| crystal | symmetry | method | shortest Ag–Se distance [Å] | shortest Ag–Sb distance [Å] |
|---|---|---|---|---|
| Ag4SbSe | P4/mmm | r2SCAN | 2.80 | 2.84 |